We ran PBEsol on WP (tungsten phosphide) [I4<sub>1</sub>md, tetragonal] (+2% [100] uniaxial strain) and found that its density of states within about 0.2 eV of the Fermi energy is 0.524 states/eV per atom, its average electron speed at the Fermi level is 4.861 10⁵ m/s, its strain energy per atom is 5.004 meV/atom and its uniaxial tensile stress (negative in compression) is 5.707 GPa.

When intermetallic PtIrNiAl [R3m, rhombohedral] is calculated with SevenNet-l3i5 (machine-learned potential) (remark: without LO-TO splitting), the maximum zone-center phonon frequency (no LO-TO splitting) is 380 cm^-1.